Calculated properties

Mg2Pb (Fm-3m); PBE+D3; bulk elastic modulus 40 GPa [expt.: bulk modulus 38.6 GPa (Voigt average from measured stiffnesses)]
AlB2-type MgB2 (P6/mmm); vdW-DF3-opt2; bulk elastic modulus 150 GPa [expt.: bulk modulus 147.2 GPa]